First-principles data

crystal & symmetry & system & functional & remark & longitudinal speed of sound in a polycrystal [km/s] & transverse speed of sound in a polycrystal [km/s] & elastic Debye temperature [K] & lab value \\
\hline
NaBi$_{2}$ & Fd-3m, no. 227 & - & MACE-MPA-0 (machine-learned potential) & - & 2.368 & 0.999 & 103.7 & - \\
Ca$_{2}$CoAu$_{3}$ & C2/m, no. 12 & - & GGA-PBEsol & - & 3.630 & 1.780 & 223.0 & - \\
MgNbFe$_{2}$ & Fm-3m, no. 225 & - & HSE06 hybrid DFT & doubtful: the cell is unstable against strain in DFT & 5.338 & 2.721 & 359.7 & - \\
SbGaO$_{3}$ & Pm-3m, no. 221 & - & MACE-MPA-0 (machine-learned potential) & - & 6.471 & 3.351 & 490.9 & - \\
VTaFe$_{4}$ & F-43m, no. 216 & - & SevenNet-0 (machine-learned potential) & - & 4.739 & 2.365 & 344.1 & - \\
Co$_{3}$Cu$_{3}$Sn$_{2}$ & Pmmm, no. 47 & - & GGA-PBEsol & - & 5.008 & 2.430 & 347.0 & - \\
YTiBr6 & Fm-3m & - & SevenNet-l3i5 (machine-learned potential) & - & 3.980 & 2.169 & 212.1 & - \\
LiVOsSn & F-43m, no. 216 & same cell size and shape as LiNbOsSn & PET-OMAD-S (machine-learned potential) & - & 4.014 & 1.643 & 221.5 & - \\
EuCd$_{2}$ & Imma, no. 74 & - & GGA-PBEsol & - & 2.886 & 1.635 & 185.2 & - \\
L21 Co$_{2}$FeSi & - & - & PET-OMat-S (machine-learned potential) & - & 6.016 & 2.956 & 443.2 & - \\
MgCr$_{5}$Te$_{8}$ & F-43m, no. 216 & - & MACE-MPA-0 (machine-learned potential) & - & 3.698 & 1.817 & 199.8 & - \\
MnFeCd & Pnma, no. 62 & - & r2SCAN meta-GGA & - & 4.343 & 2.214 & 294.1 & - \\
InAl$_{2}$As$_{2}$Sb & Cm, no. 8 & - & GGA-PBEsol & - & 4.702 & 2.609 & 290.3 & - \\
CoIn & Pm-3m & - & SevenNet-0 (machine-learned potential) & - & 4.257 & 1.588 & 216.1 & - \\
AgSmS2 & R-3m & - & GGA-PBEsol & - & 3.820 & 1.635 & 201.0 & - \\
cubic K2SnCl6 & Fm-3m & - & PET-OMat-S (machine-learned potential) & - & 2.741 & 1.527 & 163.0 & - \\
Zn$_{3}$CdIr$_{4}$Rh$_{4}$Al$_{4}$ & P-43m, no. 215 & - & SevenNet-0 (machine-learned potential) & - & 4.745 & 1.953 & 271.9 & - \\
YSe & F-43m, no. 216 & - & GGA-PBEsol & - & 3.818 & 1.221 & 131.3 & - \\
In$_{2}$Al$_{2}$P$_{3}$Sb & Cm, no. 8 & - & r2SCAN meta-GGA & - & 5.349 & 2.994 & 339.8 & - \\
WCu$_{7}$ & Fm-3m, no. 225 & - & MACE-MPA-0 (machine-learned potential) & - & 4.526 & 2.100 & 302.6 & - \\
Cs$_{2}$KCoC$_{6}$N$_{6}$ & Fm-3m, no. 225 & - & PET-OMat-S (machine-learned potential) & - & 3.491 & 1.746 & 201.0 & - \\
CaZrIrAl & F-43m, no. 216 & - & MACE-MPA-0 (machine-learned potential) & - & 5.350 & 2.749 & 347.8 & - \\
Fe$_{7}$Pt & Pmmm, no. 47 & same cell size and shape as Fe$_{7}$Ni & GGA-PBEsol & - & 5.935 & 3.017 & 453.0 & - \\
BeHg$_{3}$S$_{4}$ & P-43m, no. 215 & - & vdW-DF2 & - & 3.476 & 1.743 & 198.7 & - \\
MgO & Fm-3m & - & PET-OMat-S (machine-learned potential) & - & 9.420 & 5.795 & 894.4 & longitudinal speed of sound 9.696 km/s (rock salt, 293 K, Hill average of single-crystal constants, resonance), transverse speed of sound 6.046 km/s (rock salt, 298 K, Hill average from single-crystal constants, ultrasonic pulse), Debye temperature 946 K (periclase, single crystal) \\
Mn$_{2}$AlZn & P4/mmm, no. 123 & - & r2SCAN meta-GGA & - & 5.396 & 3.270 & 450.3 & - \\
Ti$_{3}$GeO & Pm-3m, no. 221 & - & HSE06 hybrid DFT & doubtful & 6.935 & 4.174 & 573.6 & - \\
LiZrIrSi & F-43m & - & MACE-MPA-0 (machine-learned potential) & - & 5.933 & 3.010 & 408.9 & - \\
Mg3Y4Fe2 & P2/m & - & GGA-PBEsol & - & 4.304 & 2.347 & 272.5 & - \\
Cs$_{2}$LiFeCl$_{6}$ & Fm-3m, no. 225 & - & SevenNet-l3i5 (machine-learned potential) & not the ground state & 3.364 & 1.682 & 186.8 & - \\
MgHfCo$_{2}$ & Fm-3m, no. 225 & - & PET-OMat-S (machine-learned potential) & - & 5.018 & 2.803 & 382.1 & - \\
TaIr7 & Fm-3m & - & GFN1-xTB (tight binding) & - & 4.534 & 2.680 & 360.6 & - \\